r2SCAN+rVV10 predicts that P42/mnm MgH2(100) on P63/mmc MoTe2(0001) has a work of separation of 0.23 J m-2, a shortest nearest-neighbour distance across the interface of 3.06 Å and an interface dipole barrier of 0.17 eV.
HSE06 predicts that Sb substituting for Ge or Si at the SiO2/Si0.75Ge0.25(001) interface (1.66×10¹⁴ cm⁻²) (remark: energies inside the oxide are probably several eV too high; an idealized interface; this method failed its lab check) has an energy at the Ge site in bulk Si0.75Ge0.25 relative to the main interface site of -0.15 eV, a solute energy measured from the principal interface site (substitutional for Ge, third Si0.75Ge0.25 atomic plane) of 0.00 eV and an energy at the Si site in bulk SiO2 relative to the main interface site of 5.30 eV.
r2SCAN+rVV10 gives β-Ta2N(0001)/tetragonal CaHCl(001) a shortest nearest-neighbour distance across the interface of 2.61 Å and an interface dipole barrier of 1.19 eV.
r2SCAN+rVV10 with HSE06 band edges gives a tetragonal Ta2Se(001) contact on high-temperature BaGeO3(001) (remark: this method failed a lab check: a barrier's change between two metals on one substrate) an electron Schottky barrier of 2.34 eV and a hole Schottky barrier of 3.16 eV.
a dielectric-dependent hybrid + SOC predicts that La0.5Y0.5Sc0.5In0.5O3/SrHfO3 on SrHfO3(001) has a hole barrier from La0.5Y0.5Sc0.5In0.5O3 into SrHfO3 of 0.492 eV, a calculated band gap Eg of La0.5Y0.5Sc0.5In0.5O3 of 6.233 eV and a calculated band gap Eg of SrHfO3 of 6.437 eV.
r2SCAN with HSE06 band edges gives a Rh2Si/Si(001) Schottky contact, with interfacial C (remark: this method failed its lab check) an electron Schottky barrier of 0.67 eV and a hole Schottky barrier of 0.44 eV.
HSE06 predicts that As replacing Ge or Si at the interface between Si0.5Ge0.5 and the Si(110) substrate (1.19×10¹⁴ cm⁻²) (remark: the alloy is an ordered stand-in) has a relative energy when substituting for Si in the bulk-like region of Si (main interface site = 0) of -0.01 eV, a site energy when replacing a host atom in the third silicon atomic layer, with the main interface site taken as zero of 0.01 eV, an energy for Si-site substitution in the second atomic layer of Si with respect to the main interfacial site of 0.00 eV and an energy at the Ge site in bulk Si0.5Ge0.5 relative to the main interface site of 0.00 eV.
r2SCAN+rVV10 gives cubic Ir(111)/trigonal HfS2(0001) a shortest nearest-neighbour distance across the interface of 2.33 Å and an interface dipole barrier of 0.32 eV.
r2SCAN+rVV10 gives an Os(0001)/Ta-terminated Ta2N(10−11) stack a work of separation of 5.44 J m-2, a work of adhesion (lesser of the work of separation and twice the metal surface energy) of 5.44 J m-2 and an interlayer distance at the interface of 1.88 Å.
r2SCAN+rVV10 with HSE06 band edges gives a hexagonal HfB2(0001) contact on wurtzite-derived Zn2PN3(100) (remark: this method failed a lab check: a barrier's change between two metals on one substrate) an electron Schottky barrier of 1.49 eV and a hole Schottky barrier of 2.72 eV.
r2SCAN+rVV10 gives pyrochlore La2Sn2O7(100)/tetragonal TlAlF4(001) a work of separation of 0.92 J m-2, a shortest nearest-neighbour distance across the interface of 2.18 Å and an interface dipole barrier of 1.22 eV.
r2SCAN+rVV10 predicts that hexagonal Hf(0001)/tetragonal Zr2Ni(101) has a work of separation of 3.41 J m-2, a shortest nearest-neighbour distance across the interface of 2.54 Å and a ΔΦ (Hf relative to Zr2Ni) of 0.98 eV.
r2SCAN+rVV10 gives tetragonal Sn(101)/cubic Rb2PtCl6(111) a shortest nearest-neighbour distance across the interface of 3.00 Å and an interface dipole barrier of -0.70 eV.
r2SCAN with HSE06 band edges gives crystalline WZrN2 on amorphous ZrO2 (remark: a learned potential made the glass; doubtful) a hole Schottky barrier of 3.771 eV.
r2SCAN+rVV10 with HSE06 band edges predicts that a cubic NbN(100) contact on orthorhombic Si2CN4(100) (remark: this method failed a lab check: a barrier's change between two metals on one substrate) has an electron Schottky barrier of 3.07 eV and a hole Schottky barrier of 2.70 eV.
r2SCAN with HSE06 band edges predicts that a Mg2Au/SiGe(110) Schottky contact (remark: this method failed its lab check) has an electron Schottky barrier of 0.79 eV and a hole Schottky barrier of 0.25 eV.
r2SCAN+rVV10 predicts that cubic Laves phase LuIr2(110)/antifluorite Na2O(110) (remark: this method failed a lab check: work of separation) has a work of separation of 2.22 J m-2.
r2SCAN+rVV10 gives Fdd2 Ba3P4(010) on I-42d CuInTe2(103) a work of separation of 0.88 J m-2, a shortest nearest-neighbour distance across the interface of 2.22 Å and an interface dipole barrier of -1.87 eV.
r2SCAN+rVV10 gives F-43m GaN(110) on R3c ZnSnO3(11-20) a work of separation of 2.41 J m-2, a shortest nearest-neighbour distance across the interface of 1.85 Å and an interface dipole barrier of -1.22 eV.
r2SCAN+rVV10 gives trigonal La2O3(0001)/tetragonal AgAuF4(112) a work of separation of 0.91 J m-2, a shortest nearest-neighbour distance across the interface of 2.17 Å and an interface dipole barrier of -1.28 eV.
r2SCAN with hybrid band edges predicts that the a-AlScO3/4H-SiC interface (remark: a learned potential made the glass; this method failed a lab check: barrier for electrons) has an electron barrier from 4H-SiC into AlScO3 of 1.083 eV.
r2SCAN gives a VB/Cd2SeTe(001) Schottky contact an interfacial energy of 2.11 J m-2.
r2SCAN+rVV10 with HSE06 band edges gives F-43m GaN(100) on Fm-3m NaI(100) a hole barrier from GaN into NaI of 0.27 eV and an electron barrier from NaI into GaN of -1.19 eV.
r2SCAN+rVV10 gives α-NaFeO2-type KBiS2(11-20)/orthorhombic Ag2SiO3(001) a work of separation of 1.16 J m-2, a shortest nearest-neighbour distance across the interface of 2.15 Å and an interface dipole barrier of -1.23 eV.